Relaxed structures from a DFT study of these cases:
- an O vacancy with added NH near the interface of SiO2 on Si(001) (model 2)
- an O vacancy near the interface of SiO2 on Si(001) (model 2)

They can include metastable forms and reference structures, such as a clean host or a free molecule. Learned potentials proposed many of the starting structures, and made any amorphous part.

A periodic cell (H7NO83Si167), relaxed in r2SCAN:
258
Lattice="12.1738 0 0 0 12.1738 0 0.0833 -0.0539 29.9199" pbc="T T T"
H 12.104 8.177 0.053
Si 9.051 6.966 0.23
Si 7.013 10.753 0.551
Si 4.086 5.251 0.671
O 7.832 7.944 0.685
Si 0.928 0.412 0.81
O 8.588 5.585 0.935
H 3.516 1.237 1.123
Si 10.039 3.012 1.081
O 3.839 6.803 1.057
Si 11.151 7.765 1.098
O 2.036 11.429 1.146
Si 4.901 1.766 1.221
Si 12.174 4.103 1.224
Si 10.899 11.65 1.253
O 2.972 9.109 1.887
Si 7.298 8.857 1.958
Si 6.136 0.064 2.218
Si 8.718 4.596 2.233
Si 1.118 2.342 2.291
Si 4.722 3.766 2.371
Si 3.522 7.658 2.413
Si 9.907 1.157 2.475
Si 12.038 6.076 2.466
Si 10.982 9.667 2.467
Si 2.502 10.573 2.459
Si 6.722 4.286 3.535
Si 5.568 8.011 3.508
Si 7.918 0.676 3.636
Si 9.02 9.206 3.625
Si 4.34 11.51 3.616
Si 2.939 3.016 3.676
Si 1.778 6.689 3.704
Si 10.255 5.471 3.821
Si 0.622 10.239 3.829
Si 11.631 1.825 3.869
Si 6.113 6.14 4.896
Si 3.662 1.179 4.973
Si 7.295 2.494 4.989
Si 2.376 4.851 5.047
Si 9.623 7.365 5.044
Si 4.922 9.728 5.014
Si 8.479 11.012 5.019
Si 0.033 12.124 5.128
Si 10.958 3.67 5.155
Si 1.204 8.446 5.166
Si 5.471 1.849 6.346
Si 4.272 5.496 6.304
Si 1.878 0.585 6.414
Si 9.097 3.056 6.424
Si 7.839 6.724 6.403
Si 11.483 7.909 6.431
Si 3.084 9.115 6.397
Si 6.687 10.379 6.4
Si 10.32 11.564 6.404
Si 0.601 4.291 6.483
Si 6.078 0.031 7.733
Si 4.866 3.679 7.711
Si 3.658 7.293 7.734
Si 9.724 1.219 7.762
Si 1.237 2.422 7.767
Si 8.485 4.897 7.763
Si 12.127 6.113 7.814
Si 7.263 8.554 7.764
Si 10.923 9.753 7.779
Si 2.469 10.942 7.768
Si 7.901 0.608 9.104
Si 11.572 1.806 9.115
Si 3.052 3.064 9.113
Si 6.669 4.275 9.119
Si 1.816 6.745 9.117
Si 5.439 7.944 9.116
Si 9.091 9.15 9.121
Si 0.609 10.359 9.109
Si 4.273 11.601 9.116
Si 10.303 5.492 9.15
Si 2.429 4.906 10.45
Si 12.19 -0.012 10.503
Si 3.648 1.232 10.492
Si 7.264 2.411 10.457
Si 10.933 3.632 10.455
Si 6.073 6.132 10.458
Si 9.712 7.352 10.486
Si 1.212 8.567 10.506
Si 4.85 9.782 10.478
Si 8.514 10.978 10.488
Si 9.101 2.98 11.787
Si 0.589 4.289 11.781
Si 4.255 5.523 11.812
Si 7.88 6.77 11.824
Si 6.672 10.399 11.825
Si 1.841 0.602 11.882
Si 5.459 1.827 11.869
Si 11.53 7.979 11.854
Si 3.03 9.228 11.866
Si 10.363 11.531 11.86
Si 8.457 4.85 13.032
Si 1.231 2.488 13.138
Si 12.11 6.108 13.124
Si 3.674 7.379 13.138
Si 6.004 -0.024 13.249
Si 9.722 1.168 13.188
Si 4.871 3.7 13.177
Si 7.34 8.64 13.202
Si 10.977 9.762 13.333
Si 2.416 10.982 13.361
Si 10.217 5.443 14.394
Si 1.784 6.801 14.381
Si 7.876 0.507 14.531
Si 11.585 1.863 14.457
Si 3.045 3.108 14.511
Si 6.732 4.287 14.503
Si 5.512 8.012 14.502
Si 9.123 9.188 14.695
Si 0.593 10.392 14.795
Si 4.243 11.563 14.768
Si 2.487 5.046 15.717
Si 7.417 2.416 15.762
Si 10.908 3.67 15.772
Si 6.358 6.24 15.776
Si 9.401 7.122 15.82
Si 12.153 0.216 16.017
Si 3.642 1.368 15.978
Si 1.133 8.383 16.017
Si 4.85 9.622 16.122
Si 8.485 11.013 16.128
O 7.873 6.672 16.416
Si 0.409 4.876 16.87
Si 4.225 6.103 16.979
Si 11.543 7.048 17.026
Si 5.596 2.045 17.145
Si 10.101 0.278 17.224
Si 9.307 2.577 17.175
Si 3.212 8.264 17.309
Si 1.769 1.035 17.381
Si 6.737 10.061 17.543
O 5.527 3.487 17.923
O 5.935 0.966 18.306
O 0.61 4.177 18.35
H 2.166 12.079 18.26
H 7.904 3.785 18.546
Si 4.427 4.473 18.604
O 11.384 7.359 18.636
N 8.78 3.287 18.683
O 10.698 9.904 18.701
Si 1.615 2.986 18.809
O 3.123 3.565 18.891
O 3.034 8.509 18.931
Si 5.986 11.703 19.033
Si 10.685 11.447 19.231
O 8.938 8.059 19.348
Si 7.366 8.515 19.332
Si 10.504 8.464 19.411
O 6.411 7.188 19.477
O 4.509 11.396 19.644
O 12.163 11.812 19.819
O 5.051 4.971 20.009
O 1.17 2.697 20.331
Si 9.112 3.049 20.34
O 7.009 11.819 20.276
O 10.711 2.836 20.483
Si 3.038 8.288 20.541
O 9.626 11.571 20.458
Si 5.55 6.384 20.613
H 7.132 9.291 20.571
O 11.132 8.587 20.887
O 2.352 0.006 20.951
O 8.433 1.725 20.974
O 4.232 7.266 20.986
O 1.575 7.794 21.029
Si 3.687 11.255 21.029
Si 8.314 0.123 21.086
O 8.509 4.304 21.193
O 3.303 9.706 21.25
Si 0.759 12.05 21.234
Si 12.075 2.628 21.322
Si 0.107 7.805 21.722
O 11.77 6.27 21.787
O 6.512 5.962 21.855
O 0.062 1.149 21.968
O 0.605 10.792 22.208
O 4.63 11.683 22.262
Si 7.438 4.714 22.352
O 12.114 3.723 22.488
H 8.179 11.91 22.488
O 6.55 3.404 22.724
Si 11.977 5.238 23.001
O 0.102 8.511 23.195
Si 12.21 10.099 23.537
O 8.213 5.157 23.709
O 1.159 5.708 23.724
Si 4.623 -0.01 23.799
O 4.976 1.559 23.789
O 10.708 10.664 23.782
Si 6.135 2.627 24.087
O 10.788 5.388 24.069
O 3.15 11.881 24.411
Si 9.45 4.771 24.688
O 5.723 11.398 24.687
O 7.394 1.85 24.765
O 9.641 3.159 24.762
O 0.976 10.437 24.82
O 8.216 10.614 24.808
O 5.573 6.351 24.936
O 3.242 5.138 25.025
O 6.322 8.867 24.969
Si 9.745 11.06 25.023
O 5.539 3.728 25.103
O 9.704 0.508 25.202
Si 1.661 5.354 25.202
Si 8.882 1.891 25.42
Si 6.737 10.371 25.385
Si 4.758 5.07 25.498
Si 2.381 10.936 25.467
O 0.963 3.945 25.637
Si 6.038 7.578 25.881
O 3.311 9.674 25.873
O 9.237 5.409 26.159
O 1.303 6.592 26.192
O 10.328 10.163 26.23
O 2.895 2.404 26.598
O 7.372 7.195 26.707
O 0.432 1.523 26.825
Si 1.362 2.874 26.793
O 4.861 7.892 26.945
O 2.122 11.713 26.857
O 8.762 2.19 27.003
O 6.682 10.508 27.017
O 4.751 5.156 27.114
H 3.614 2.647 27.193
Si 8.276 6.004 27.312
Si 3.727 8.978 27.286
O 12.015 8.474 27.493
Si 1.093 7.406 27.581
Si 11.128 9.847 27.585
Si 0.897 0.198 27.671
O 7.313 4.791 27.812
O 2.422 8.276 27.93
O 12.007 11.177 27.884
O 5.417 2.911 28.088
O 1.121 3.658 28.171
Si 5.768 4.5 28.169
O 5.486 0.281 28.266
O 4.402 10.044 28.317
Si 5.818 10.855 28.373
O 9.28 0.135 28.491
Si 8.867 1.702 28.524
O 9.135 6.617 28.543
O 0.905 6.258 28.725
O 9.993 9.765 28.767
Si 5.85 1.662 29.041
O 1.285 0.724 29.158
O 7.446 1.8 29.284
Si 1.293 4.772 29.305
O 9.859 2.641 29.39
O 5.472 5.128 29.618
Si 9.383 11.08 29.583
O 2.866 4.714 29.753

A periodic cell (H7NO83Si167), relaxed in r2SCAN:
258
Lattice="12.1738 0 0 0 12.1738 0 0.0833 -0.0539 29.9199" pbc="T T T"
H 12.124 8.188 0.053
Si 9.07 6.957 0.207
Si 7.032 10.752 0.537
Si 4.113 5.252 0.66
O 7.851 7.937 0.662
Si 0.938 0.413 0.811
O 8.608 5.579 0.922
O 3.866 6.803 1.049
H 3.528 1.235 1.112
Si 10.066 3.013 1.088
Si 11.166 7.761 1.088
O 2.048 11.427 1.134
Si 4.913 1.764 1.212
Si 0.028 4.101 1.216
Si 10.914 11.648 1.254
Si 7.317 8.848 1.938
O 2.989 9.104 1.877
Si 6.15 0.059 2.206
Si 8.738 4.595 2.226
Si 1.137 2.339 2.293
Si 4.741 3.763 2.363
Si 3.543 7.654 2.406
Si 2.516 10.569 2.446
Si 9.925 1.154 2.477
Si 12.058 6.073 2.458
Si 10.997 9.66 2.461
Si 6.742 4.276 3.527
Si 5.589 8.004 3.5
Si 7.933 0.666 3.629
Si 9.035 9.192 3.615
Si 4.356 11.501 3.607
Si 2.961 3.009 3.674
Si 1.8 6.68 3.697
Si 10.277 5.463 3.815
Si 0.64 10.227 3.822
Si 11.651 1.816 3.87
Si 6.132 6.129 4.888
Si 3.682 1.168 4.969
Si 7.312 2.482 4.984
Si 2.395 4.842 5.044
Si 9.641 7.354 5.038
Si 4.941 9.718 5.009
Si 8.495 10.998 5.011
Si 0.053 12.11 5.123
Si 10.975 3.659 5.152
Si 1.226 8.434 5.161
Si 5.491 1.833 6.343
Si 4.294 5.482 6.301
Si 1.899 0.567 6.411
Si 9.115 3.037 6.42
Si 7.858 6.706 6.397
Si 11.504 7.891 6.425
Si 3.106 9.097 6.396
Si 6.708 10.362 6.396
Si 10.338 11.543 6.397
Si 0.621 4.274 6.479
Si 6.102 0.014 7.73
Si 4.886 3.662 7.709
Si 3.684 7.275 7.737
Si 9.742 1.196 7.756
Si 1.255 2.402 7.765
Si 8.503 4.877 7.758
Si 12.145 6.093 7.811
Si 7.282 8.533 7.76
Si 10.941 9.731 7.773
Si 2.488 10.924 7.767
Si 7.924 0.586 9.105
Si 11.589 1.781 9.111
Si 3.073 3.04 9.109
Si 6.691 4.252 9.12
Si 10.321 5.465 9.147
Si 1.837 6.718 9.113
Si 5.468 7.92 9.125
Si 9.111 9.121 9.116
Si 0.625 10.336 9.105
Si 4.299 11.572 9.112
Si 2.448 4.878 10.448
Si 3.677 1.203 10.482
Si 7.292 2.392 10.46
Si 10.947 3.602 10.455
Si 6.102 6.103 10.469
Si 9.729 7.32 10.484
Si 1.231 8.54 10.497
Si 4.874 9.759 10.486
Si 8.528 10.945 10.482
Si 12.2 12.135 10.503
Si 9.121 2.963 11.807
Si 0.606 4.253 11.776
Si 4.277 5.486 11.811
Si 7.912 6.735 11.845
Si 11.55 7.945 11.843
Si 6.699 10.371 11.838
Si 1.871 0.561 11.861
Si 5.488 1.794 11.863
Si 3.047 9.187 11.861
Si 10.365 11.502 11.86
Si 1.263 2.439 13.115
Si 8.5 4.828 13.082
Si 12.131 6.077 13.115
Si 3.692 7.338 13.138
Si 9.712 1.132 13.199
Si 4.905 3.662 13.171
Si 7.353 8.605 13.217
Si 10.984 9.724 13.317
Si 2.434 10.943 13.345
Si 6.037 12.129 13.261
Si 11.618 1.776 14.413
Si 10.277 5.435 14.442
Si 1.805 6.738 14.374
Si 3.08 3.043 14.49
Si 6.744 4.267 14.523
Si 5.521 7.962 14.511
Si 7.871 0.524 14.597
Si 9.138 9.175 14.7
Si 4.269 11.503 14.746
Si 0.601 10.346 14.766
Si 10.986 3.585 15.709
Si 2.538 4.982 15.692
Si 6.355 6.201 15.811
Si 3.662 1.288 15.948
Si 7.403 2.449 15.854
Si 9.403 7.118 15.855
Si 12.154 0.15 16.012
Si 1.163 8.344 15.971
Si 4.864 9.573 16.117
Si 8.495 10.996 16.16
O 7.874 6.65 16.429
Si 0.594 4.469 16.933
Si 4.222 6.03 17.031
Si 11.481 7.285 17.119
Si 5.555 1.991 17.184
Si 9.38 2.637 17.152
Si 10.108 0.3 17.251
Si 1.797 0.916 17.343
Si 3.216 8.223 17.292
Si 6.757 9.956 17.546
O 12.065 5.823 17.587
O 5.277 3.319 18.082
O 5.997 0.835 18.226
H 2.167 11.955 18.227
Si 1.433 3 18.517
H 9.748 4.507 18.466
O 11.341 8.072 18.528
N 9.299 3.608 18.614
Si 4.246 4.4 18.704
O 3.006 8.53 18.898
Si 6.024 11.609 19.015
O 2.853 3.628 19.05
O 9.92 10.171 19.166
O 8.844 7.849 19.423
Si 7.287 8.392 19.357
Si 10.498 11.667 19.404
O 6.269 7.117 19.517
Si 10.252 8.65 19.549
O 4.539 11.354 19.623
O 0.428 2.913 19.79
O 12.067 11.686 19.865
O 4.874 4.93 20.099
O 7.95 2.024 20.315
Si 8.959 3.284 20.254
O 7.064 11.745 20.257
Si 2.944 8.328 20.507
H 7.074 9.216 20.569
O 9.651 0.079 20.658
Si 5.38 6.355 20.663
O 2.339 0.023 20.801
O 1.445 7.91 20.945
Si 8.129 0.55 20.967
O 8.281 4.532 21.044
O 4.072 7.261 20.997
O 10.979 8.664 20.982
Si 3.665 11.267 20.975
O 10.305 2.885 21.075
Si 11.901 2.742 21.232
O 3.251 9.733 21.227
Si 0.765 12.096 21.182
Si 12.2 7.902 21.725
O 0.19 1.3 21.794
O 11.721 6.361 21.791
O 6.296 5.988 21.957
O 4.566 11.727 22.226
O 0.186 3.851 22.298
Si 7.34 4.797 22.344
O 0.667 10.955 22.296
H 7.923 0.543 22.417
O 6.604 3.4 22.749
Si 12.021 5.281 22.944
O 0.114 8.614 23.188
O 8.215 5.235 23.641
Si 12.228 10.192 23.565
O 1.145 5.811 23.727
Si 4.6 0.012 23.769
O 4.962 1.579 23.76
O 10.72 10.745 23.787
O 10.805 5.284 23.989
Si 6.118 2.637 24.098
O 3.142 11.909 24.416
Si 9.428 4.785 24.625
O 5.713 11.402 24.625
O 9.548 3.17 24.727
O 7.33 1.842 24.839
O 8.21 10.643 24.758
O 6.325 8.883 24.947
O 0.969 10.479 24.877
O 3.238 5.211 25.008
O 5.6 6.363 24.952
Si 9.731 11.093 25.021
O 5.501 3.751 25.081
O 9.671 0.534 25.233
Si 1.656 5.41 25.191
Si 6.733 10.395 25.343
Si 8.837 1.91 25.442
Si 4.746 5.101 25.496
Si 2.391 10.973 25.49
O 0.972 3.984 25.603
Si 6.055 7.605 25.878
O 3.322 9.707 25.881
O 9.239 5.452 26.091
O 1.297 6.624 26.205
O 10.306 10.173 26.219
O 2.917 2.465 26.547
O 7.396 7.243 26.704
O 0.456 1.56 26.81
Si 1.38 2.916 26.761
O 4.873 7.915 26.939
O 2.153 11.755 26.882
O 8.774 2.233 27.022
O 6.683 10.541 26.975
O 4.735 5.165 27.113
H 3.626 2.653 27.173
Si 8.292 6.027 27.272
Si 3.742 9.002 27.287
O 12.028 8.508 27.495
Si 1.103 7.438 27.593
Si 11.131 9.876 27.566
Si 0.904 0.235 27.665
O 7.313 4.819 27.756
O 12.004 11.216 27.843
O 2.437 8.303 27.935
O 5.441 2.922 28.073
O 1.146 3.699 28.14
Si 5.779 4.515 28.147
O 5.519 0.301 28.256
O 4.425 10.066 28.315
Si 5.844 10.873 28.351
O 9.284 0.153 28.493
Si 8.881 1.723 28.535
O 9.157 6.602 28.52
O 0.927 6.286 28.738
O 10.008 9.787 28.758
Si 5.871 1.68 29.037
O 1.274 0.748 29.16
O 7.464 1.828 29.301
Si 1.317 4.791 29.296
O 9.887 2.649 29.397
O 5.499 5.131 29.606
Si 9.396 11.095 29.581
O 2.889 4.72 29.745

A periodic cell (H7NO83Si167), relaxed in r2SCAN:
258
Lattice="12.1738 0 0 0 12.1738 0 0.0833 -0.0539 29.9199" pbc="T T T"
H 12.119 8.177 0.059
Si 9.061 6.95 0.214
Si 7.019 10.746 0.541
Si 4.107 5.247 0.671
O 7.844 7.931 0.673
Si 0.931 0.404 0.82
O 8.602 5.574 0.935
H 3.525 1.228 1.127
Si 10.06 3.004 1.094
O 3.869 6.8 1.061
Si 11.161 7.752 1.093
O 2.043 11.419 1.146
Si 4.91 1.76 1.221
Si 0.023 4.092 1.22
Si 10.906 11.639 1.259
Si 7.312 8.844 1.945
O 2.986 9.097 1.89
Si 6.147 0.053 2.213
Si 8.734 4.586 2.235
Si 1.133 2.33 2.299
Si 4.736 3.756 2.373
Si 3.541 7.647 2.417
Si 9.922 1.145 2.485
Si 12.053 6.063 2.463
Si 10.993 9.651 2.466
Si 2.513 10.561 2.456
Si 6.739 4.266 3.537
Si 5.588 7.996 3.51
Si 7.931 0.655 3.637
Si 9.033 9.184 3.622
Si 4.355 11.493 3.615
Si 2.958 2.999 3.681
Si 1.796 6.668 3.704
Si 10.275 5.451 3.823
Si 0.636 10.217 3.829
Si 11.649 1.806 3.877
Si 6.132 6.12 4.897
Si 3.681 1.158 4.977
Si 7.312 2.471 4.992
Si 9.641 7.344 5.044
Si 4.942 9.71 5.017
Si 8.497 10.988 5.019
Si 2.393 4.831 5.052
Si 0.053 12.101 5.131
Si 10.975 3.649 5.161
Si 1.224 8.423 5.167
Si 4.294 5.471 6.307
Si 1.9 0.556 6.42
Si 5.493 1.82 6.351
Si 9.116 3.024 6.428
Si 7.86 6.695 6.404
Si 11.504 7.879 6.431
Si 3.107 9.086 6.401
Si 6.71 10.352 6.404
Si 10.342 11.531 6.406
Si 0.621 4.261 6.489
Si 6.105 0.001 7.74
Si 4.889 3.651 7.714
Si 3.684 7.263 7.742
Si 9.745 1.183 7.766
Si 1.255 2.389 7.776
Si 8.506 4.865 7.764
Si 12.147 6.082 7.817
Si 7.285 8.523 7.767
Si 10.947 9.719 7.783
Si 2.492 10.911 7.774
Si 7.929 0.571 9.116
Si 11.59 1.764 9.125
Si 3.078 3.027 9.114
Si 6.696 4.237 9.124
Si 1.838 6.708 9.119
Si 5.47 7.906 9.128
Si 9.115 9.111 9.123
Si 0.634 10.322 9.116
Si 4.304 11.556 9.119
Si 10.326 5.45 9.154
Si 2.453 4.868 10.45
Si 3.679 1.188 10.484
Si 7.299 2.379 10.467
Si 10.951 3.59 10.465
Si 6.107 6.09 10.47
Si 9.738 7.31 10.486
Si 1.243 8.528 10.512
Si 4.879 9.739 10.493
Si 8.535 10.93 10.497
Si 0.029 12.115 10.517
Si 9.128 2.946 11.818
Si 0.618 4.235 11.779
Si 4.284 5.475 11.812
Si 7.922 6.719 11.843
Si 11.555 7.938 11.849
Si 6.702 10.349 11.847
Si 1.876 0.549 11.867
Si 5.494 1.769 11.86
Si 3.063 9.172 11.882
Si 10.368 11.486 11.882
Si 1.262 2.422 13.125
Si 8.51 4.822 13.086
Si 12.154 6.07 13.106
Si 9.725 1.122 13.217
Si 4.898 3.639 13.154
Si 3.719 7.319 13.161
Si 7.37 8.579 13.223
Si 10.985 9.7 13.344
Si 6.044 12.108 13.262
Si 2.44 10.936 13.354
Si 11.624 1.78 14.44
Si 10.315 5.39 14.43
Si 1.819 6.728 14.381
Si 3.089 3.016 14.49
Si 6.748 4.208 14.498
Si 5.559 7.961 14.548
Si 7.879 0.493 14.591
Si 9.119 9.164 14.739
Si 0.602 10.358 14.775
Si 4.277 11.496 14.753
Si 2.52 4.949 15.682
Si 7.429 2.416 15.835
Si 10.988 3.579 15.757
Si 6.224 6.094 15.794
Si 9.565 7.103 15.84
Si 12.139 0.147 16.037
Si 3.674 1.277 15.966
Si 1.2 8.362 15.959
Si 4.891 9.582 16.143
Si 8.507 11.003 16.197
O 7.947 6.446 16.583
Si 0.607 4.461 16.963
Si 4.161 6.02 17.044
Si 5.581 2.002 17.175
Si 9.331 2.752 17.222
Si 11.582 7.298 17.152
Si 10.091 0.356 17.263
Si 1.801 0.898 17.348
H 8.153 5.79 17.292
Si 3.229 8.242 17.292
O 12.191 5.863 17.623
Si 6.76 9.992 17.588
O 5.319 3.36 18.036
O 6.003 0.865 18.243
H 2.174 11.934 18.226
Si 1.463 2.98 18.527
N 9.071 3.732 18.535
O 11.349 8.128 18.514
Si 4.27 4.39 18.707
O 3 8.539 18.892
O 2.901 3.586 19.041
Si 6.018 11.654 19.058
O 9.882 10.191 19.187
O 8.848 7.855 19.39
Si 7.297 8.42 19.389
Si 10.467 11.692 19.405
O 6.272 7.147 19.531
Si 10.247 8.673 19.545
O 4.518 11.4 19.633
O 0.49 2.907 19.81
O 12.04 11.68 19.865
Si 8.89 3.37 20.139
O 4.888 4.951 20.088
O 7.044 11.79 20.302
O 7.893 2.093 20.415
Si 2.932 8.345 20.504
O 9.625 0.126 20.647
H 7.118 9.232 20.613
Si 5.379 6.375 20.675
O 2.301 0.052 20.806
O 10.279 2.939 20.918
O 1.434 7.92 20.934
Si 8.115 0.616 21.002
O 4.062 7.279 20.989
O 10.97 8.67 20.977
Si 3.63 11.299 20.979
O 8.253 4.581 21.055
Si 11.841 2.76 21.191
O 3.228 9.757 21.21
Si 0.721 12.119 21.184
Si 12.191 7.91 21.723
O 0.104 1.312 21.776
O 11.713 6.374 21.794
O 6.269 6.013 21.981
O 4.529 11.744 22.235
O 0.108 3.846 22.293
Si 7.323 4.813 22.349
O 0.649 10.984 22.308
H 7.942 0.538 22.456
O 6.564 3.431 22.768
Si 11.988 5.281 22.94
O 0.114 8.628 23.182
Si 12.215 10.204 23.567
O 8.186 5.244 23.663
O 1.127 5.782 23.722
Si 4.582 0.022 23.779
O 4.948 1.586 23.776
O 10.702 10.74 23.794
O 10.78 5.312 23.997
Si 6.101 2.652 24.11
O 3.127 11.918 24.434
Si 9.409 4.795 24.629
O 5.696 11.4 24.625
O 9.541 3.179 24.731
O 7.317 1.858 24.847
O 8.194 10.642 24.77
O 0.954 10.483 24.884
O 3.215 5.205 25.026
O 5.576 6.361 24.965
O 6.309 8.881 24.953
Si 9.715 11.097 25.025
O 5.477 3.747 25.114
O 9.656 0.539 25.233
Si 1.63 5.398 25.191
Si 6.714 10.394 25.345
Si 8.827 1.919 25.441
Si 4.723 5.1 25.513
Si 2.376 10.973 25.499
O 0.949 3.974 25.615
Si 6.039 7.604 25.886
O 3.308 9.706 25.885
O 9.227 5.452 26.104
O 1.265 6.618 26.199
O 10.292 10.183 26.229
O 2.899 2.441 26.546
O 7.38 7.242 26.713
O 0.439 1.551 26.825
Si 1.367 2.904 26.766
O 4.861 7.917 26.95
O 2.138 11.745 26.897
O 8.771 2.233 27.026
O 6.66 10.54 26.979
O 4.713 5.169 27.132
H 3.617 2.651 27.154
Si 8.277 6.024 27.278
Si 3.724 9 27.291
O 12.008 8.502 27.5
Si 1.083 7.43 27.589
Si 11.115 9.872 27.572
Si 0.89 0.227 27.677
O 7.297 4.816 27.762
O 2.418 8.295 27.932
O 11.991 11.208 27.863
O 5.424 2.92 28.081
O 1.151 3.687 28.149
Si 5.763 4.512 28.154
O 5.5 0.297 28.268
O 4.403 10.063 28.324
Si 5.822 10.869 28.355
O 9.272 0.149 28.5
Si 8.871 1.72 28.536
O 9.141 6.597 28.529
O 0.915 6.277 28.736
O 9.992 9.78 28.765
Si 5.859 1.678 29.041
O 1.265 0.741 29.172
O 7.453 1.825 29.3
Si 1.31 4.786 29.299
O 9.877 2.64 29.405
O 5.493 5.121 29.619
Si 9.384 11.089 29.585
O 2.878 4.722 29.762
